{"compound": "BiBrTe/MgAl₂Se₄ van der Waals heterostructure", "method": "r²SCAN+rVV10", "binding energy Eb [meV/Å^2]": 11.10, "interfacial distance [angstrom]": 3.695, "potential step due to the interface dipole [eV]": 0.069}
{"compound": "In2Se3-oct/Cu₂WS₄ van der Waals heterostructure", "method": "r²SCAN+rVV10", "binding energy Eb [meV/Å^2]": 11.97, "interfacial distance [angstrom]": 3.277, "potential step due to the interface dipole [eV]": 0.056}
{"compound": "PtSSe/HfNI van der Waals heterostructure", "method": "r²SCAN+rVV10", "binding energy Eb [meV/Å^2]": 14.95, "interfacial distance [angstrom]": 3.658, "potential step due to the interface dipole [eV]": 0.143}
{"compound": "phosphorene/HfS₂ van der Waals heterostructure", "method": "r²SCAN+rVV10", "binding energy Eb [meV/Å^2]": 16.44, "interfacial distance [angstrom]": 3.409, "potential step due to the interface dipole [eV]": -0.083}
{"compound": "WSeTe/WSSe van der Waals heterostructure", "method": "r²SCAN+rVV10", "binding energy Eb [meV/Å^2]": 17.88, "interfacial distance [angstrom]": 3.771, "potential step due to the interface dipole [eV]": -0.032}
{"compound": "WS2 on Mo0.5W0.5Se2", "method": "r²SCAN+rVV10", "binding energy Eb [meV/Å^2]": 17.64, "interfacial distance [angstrom]": 3.495, "potential step due to the interface dipole [eV]": 0.019}
{"compound": "PtSeTe/PtSeS van der Waals heterostructure", "method": "r²SCAN+rVV10", "binding energy Eb [meV/Å^2]": 15.71, "interfacial distance [angstrom]": 3.475, "potential step due to the interface dipole [eV]": -0.407}
{"compound": "ZrSeS/PdSe₂ van der Waals heterostructure", "method": "r²SCAN+rVV10", "binding energy Eb [meV/Å^2]": 13.94, "interfacial distance [angstrom]": 3.233, "potential step due to the interface dipole [eV]": 0.10}
{"compound": "ZrSe2 on WTe2", "method": "r²SCAN+rVV10", "remark": "unreliable, as it has next to no gap", "binding energy Eb [meV/Å^2]": 16.06, "interfacial distance [angstrom]": 3.61, "potential step due to the interface dipole [eV]": 0.232}
{"compound": "HfNCl/GaGeTe van der Waals heterostructure", "method": "r²SCAN+rVV10", "binding energy Eb [meV/Å^2]": 12.40, "interfacial distance [angstrom]": 3.606, "potential step due to the interface dipole [eV]": -0.093}
{"compound": "GaS/SnSb₂Te₄ van der Waals heterostructure", "method": "r²SCAN+rVV10", "binding energy Eb [meV/Å^2]": 13.39, "interfacial distance [angstrom]": 3.542, "potential step due to the interface dipole [eV]": 0.011}
{"compound": "SnSe₂/SnS₂ van der Waals heterostructure", "method": "r²SCAN+rVV10", "binding energy Eb [meV/Å^2]": 12.20, "interfacial distance [angstrom]": 3.472, "potential step due to the interface dipole [eV]": 0.00}
{"compound": "CdPSe₃/PtSe₂ van der Waals heterostructure", "method": "r²SCAN+rVV10", "binding energy Eb [meV/Å^2]": 13.62, "interfacial distance [angstrom]": 3.491, "potential step due to the interface dipole [eV]": -0.107}
{"compound": "WTe₂/WSSe van der Waals heterostructure", "method": "r²SCAN+rVV10", "binding energy Eb [meV/Å^2]": 17.54, "interfacial distance [angstrom]": 3.756, "potential step due to the interface dipole [eV]": -0.004}
{"compound": "Bi₂Te₂Se/HfSeS van der Waals heterostructure", "method": "r²SCAN+rVV10", "binding energy Eb [meV/Å^2]": 13.45, "interfacial distance [angstrom]": 3.514, "potential step due to the interface dipole [eV]": -0.071}
{"compound": "HfS₂/ZrS₂ van der Waals heterostructure", "method": "r²SCAN+rVV10", "binding energy Eb [meV/Å^2]": 13.67, "interfacial distance [angstrom]": 3.305, "potential step due to the interface dipole [eV]": -0.023}